Simulation summary

1. tetragonal CsReO4(001) surface in I4_1/amd, tetragonal, t_film = 7.3 Å: PET-OMat-S (machine-learned potential) surface energy 0.1 J/m²
2. MgYAl4 in Immm, (100) surface, 8.9 Å film: HSE06 (remark: doubtful: it includes the strain energy of another functional's geometry) surface energy 1.1 J/m²
3. Ag4Cu(001) surface in C2/c, monoclinic, t_film = 9.2 Å: r²SCAN surface energy 1.0 J/m²
4. Ga3N2P(110) surface in Cmc2_1, orthorhombic, t_film = 10.2 Å: HISS (remark: doubtful: it includes the strain energy of another functional's geometry) surface energy 1.1 J/m²
5. Ti2NbIn(001) surface in Cmcm, orthorhombic, t_film = 7.1 Å: r²SCAN surface energy 2.0 J/m²
6. AmOCl(101) surface in P4/nmm, tetragonal, t_film = 13.6 Å: PBEsol+U (remark: doubtful: it includes the strain energy of another functional's geometry) surface energy 0.9 J/m²
7. Y2GeSb(001) surface in Cmcm, orthorhombic, t_film = 4.1 Å: PBEsol surface energy 1.1 J/m²
8. LaAlSi2(11-20) surface in P-3m1, trigonal, t_film = 8.3 Å: r²SCAN surface energy 1.0 J/m²
9. Ba5Sr2Au2(11-20) surface in P-3m1, trigonal, t_film = 8.9 Å: r²SCAN surface energy 0.4 J/m²
10. Na2HgSnSe4(100) surface in I-4, tetragonal, t_film = 6.7 Å: r²SCAN surface energy 0.2 J/m²
11. Zn2NBr in Pna21, (100) surface, 9.3 Å film: HSE06 (remark: doubtful: it includes the strain energy of another functional's geometry) surface energy 0.6 J/m²
12. YRu2CP in Cmcm, (100) surface, 7.5 Å film: r²SCAN+SOC (remark: doubtful: it includes the strain energy of another functional's geometry) surface energy 2.2 J/m²
13. Sn4BiTe5(110) surface in I4/m, tetragonal, t_film = 21.1 Å: HSE06 (remark: doubtful: it includes the strain energy of another functional's geometry) surface energy 0.2 J/m²
14. Sr2SiO4 in P21/m, (010) surface, 14.2 Å film: r²SCAN surface energy 0.7 J/m²
15. CoNi3(100) surface in Imm2, orthorhombic, t_film = 4.9 Å: r²SCAN surface energy 2.5 J/m²
16. Hf3TaNi2(110) surface in Fmm2, orthorhombic, t_film = 4.4 Å: r²SCAN surface energy 2.2 J/m²
17. CaYCu2Ge2(11-20) surface in P-3m1, trigonal, t_film = 4.2 Å: r²SCAN+SOC (remark: doubtful: it includes the strain energy of another functional's geometry) surface energy 1.3 J/m²
18. Cu2Ge in P4/nmm, (001) surface, 11.9 Å film: LDA (remark: doubtful: it includes the strain energy of another functional's geometry) surface energy 1.1 J/m²
19. AlSb(100) surface in P4_2/mnm, tetragonal, t_film = 18.7 Å: HSE06 (remark: doubtful: it includes the strain energy of another functional's geometry) surface energy 0.5 J/m²
20. δ-Pd2Al3(11-20) surface, t_film = 8.4 Å: optB88-vdW (remark: doubtful: it includes the strain energy of another functional's geometry) surface energy 1.4 J/m²
21. MnP-type RhSb(001) surface, t_film = 9.5 Å: LDA (remark: doubtful: it includes the strain energy of another functional's geometry) surface energy 1.3 J/m²
22. Y6Al2N(111) surface in Fm-3m, cubic, t_film = 16.4 Å: r²SCAN+SOC (remark: doubtful: it includes the strain energy of another functional's geometry) surface energy 1.1 J/m²
23. Ca2CdSb2(010) surface in Cmc2_1, orthorhombic, t_film = 8.6 Å: r²SCAN surface energy 0.6 J/m²
24. Au4Cu4Sn in I4/m, (001) surface, 8.7 Å film: vdW-DF2 (remark: doubtful: it includes the strain energy of another functional's geometry) surface energy 0.5 J/m²